Computed values

Within transition-state theory on r2SCAN+rVV10, NH3/graphene (one molecule, free-standing sheet, one C6 ring missing, 6 rim C replaced by N) (remark: not checked against measurements; rough, by a factor of ten or more; no tunnelling) is found to have a log10(rate/s⁻¹) for single-pore barrier crossing from the gas (p = 1 bar, T = 25 °C) of 3.4, a base-10 logarithm of the per-pore translocation prefactor in s⁻¹ from the gas phase at 1 bar and 25 °C of 3.5, a log10(rate/s⁻¹) for single-pore barrier crossing from the gas (p = 1 bar, T = 400 °C) of 4.2 and a base-10 logarithm of the per-pore translocation prefactor in s⁻¹ from the gas phase at 1 bar and 400 °C of 4.3.